DFT results

## 6-atom Ru cluster on the β-Si$_{3}$N$_{4}$(10-10) surface with NH$_{2}$ and NH groups at 4.5 and 4.5 per nm², respectively, lowest form found, unreacted with the surface
PBEsol results
remark: the same calculation in r2SCAN+rVV10 missed its lab check; rests on an intact structure that is metastable against reacting with the surface; the flat form isn't level
energy to split into adsorbed clusters of 4 and 2 atoms: 5.20 eV

## a 6-atom Fe cluster on a free monolayer of MoS2, with one top S in 16 missing, lowest form found, unreacted with the surface
rev-vdW-DF2 results
remark: the same calculation in r2SCAN+rVV10 missed its lab check; each separated part has a vacancy of its own; rests on an intact structure that is metastable against reacting with the surface
energy to split into adsorbed clusters of 4 and 2 atoms: 0.22 eV
energy to split into adsorbed clusters of 3 and 3 atoms: 0.26 eV

## cluster of 6 rhodium atoms on hydroxylated monoclinic HfO$_{2}$(-111) with terminal and bridging OH densities of 2.3 and 2.3 per nm², lowest form found, unreacted with the surface
HSE06+D3(BJ)//r2SCAN+rVV10 results
remark: the same calculation in r2SCAN+rVV10 missed its lab check; rests on an intact structure that is metastable against reacting with the surface
energy to split into adsorbed clusters of 4 and 2 atoms: 1.66 eV

## a 6-atom Cu cluster on bare InP(110), lowest form found, unreacted with the surface
r2SCAN+rVV10 results
remark: this method missed its lab check; may include a change of the surface itself; an atom lies within the surface; includes a change of depth between the clusters; rests on an intact structure that is metastable against reacting with the surface; the flat form isn't level
energy to split into adsorbed clusters of 4 and 2 atoms: 0.20 eV
energy to split into adsorbed clusters of 3 and 3 atoms: 0.78 eV